According to HSE06, Li3PuS3 in R-3 has a calculated VBM–CBM gap of 2.37 eV.
At the HSE06 level, Rb2CaZn2O4 in C2/m shows a calculated VBM–CBM gap of 3.59 eV.
At the r2SCAN+U level, CaMg6NiO8 in P4/mmm shows a calculated VBM–CBM gap of 3.86 eV.
According to HSE06, AgIO2F2 in Cmcm has a calculated VBM–CBM gap of 4.27 eV.
At the HSE06 level, Mg2AlVO6 in R3 shows a calculated VBM–CBM gap of 3.47 eV.
According to HSE06, Zn2AuInS4 in I-42m has a calculated VBM–CBM gap of 1.59 eV.
According to r²SCAN, MgPtIrO6 in P-31c has a calculated VBM–CBM gap of 0.39 eV.
At the r2SCAN+rVV10 level, C5H4CoNO3P in P2_1/c shows a calculated VBM–CBM gap of 1.78 eV.
According to HSE06, MoRu3 in P-6m2 has a calculated VBM–CBM gap of 0.00 eV.
At the HSE06 level, KTP-type KVO(PO4) shows a calculated VBM–CBM gap of 2.86 eV.
According to HSE06, Ca2AlTaO6 in C2/m has a calculated VBM–CBM gap of 5.52 eV.
According to HSE06, Tl2Mn2SbSe6 in C2/m has a calculated VBM–CBM gap of 0.00 eV.